Computed values

Task: estimate the DFT (r2SCAN) result for the (110) surface of MgCdZn2S4 [I-42m] (ending in Zn2S2 over MgCdS2 and, on the other side, ending in MgCdS2 over Zn2S2).
Answer: mean surface energy 0.55 J/m² and mean tensile surface stress averaged over directions 0.2 N/m

Q: What does DFT (r2SCAN) give for the (110) face of CoFe7 [#229] (terminated by 4 Fe over Fe3Co and, on the other side, terminated by Fe3Co over 4 Fe)?
A: The mean surface energy is 2.56 J/m² and the mean tensile surface stress averaged over directions is 2.3 N/m.

Task: estimate the DFT (r2SCAN) result for the (001) face of Cu5S7Sn2 [#5] (terminated by Cu over S and, on the other side, terminated by S over Cu).
Answer: mean surface energy 0.53 J/m² and mean tensile surface stress averaged over directions -0.1 N/m

Task: estimate the DFT (r2SCAN) result for the (100) surface of Sr2Ir4AlSi3 [P-4m2] (ending in SrIr2Si2 over SrIr2AlSi and, on the other side, ending in SrIr2AlSi over SrIr2Si2).
Answer: mean surface energy 1.45 J/m² and mean tensile surface stress averaged over directions 2.1 N/m